Calculated properties

We ran PBEsol on monoclinic NbMoN₂ (space group #8) (biaxial ε∥ = +1%, (001) plane) and found that its electronic DOS in a window of about ±0.4 eV centered on the Fermi energy is 0.383 states/eV per atom, its strain energy Es is 4.358 meV per atom and its mean biaxial stress (tension positive) is 7.172 GPa.